First-principles data

## Y₆NiTe₂ (yttrium nickel telluride) (P-62m, no. 189)
r2SCAN+rVV10 results
d ln M/d ln V: 0.50
bulk modulus: 63.4 GPa

## NiMn₂O₆ (nickel manganese oxide) (P-31m, no. 162)
r2SCAN+U results
d ln M/d ln V: 0.59
bulk modulus: 168 GPa